DFT results

β-pyrochlore RbOs$_2$O$_6$ / linear response in LDA / highest Stoner factor: 0.60